Calculated properties

Task: estimate the r2SCAN+rVV10 result for a 2D slab of Cd1 I2 (R3m) (3 layers).
Answer: ionization potential 6.57 eV

Task: estimate the r2SCAN result for the (100) surface of Ga1 Nb1 O4 (I4̄m2) (5.7 Å film).
Answer: ionization potential 6.74 eV

Q: What does r2SCAN give for the (110) surface of Al1 N1 (Fm3̄m) (10.0 Å film)?
A: The ionization potential is 4.72 eV.
Measurements on Al1 N1 (P63mc) find an ionisation energy of 9.5 eV (air-exposed epitaxial film, unchanged after sputter and anneal, synchrotron ARUPS).

Task: estimate the LDA result for the (11-20) surface of Ga2AlAs3 (P3m1) (6.0 Å film).
Answer: ionization potential 5.18 eV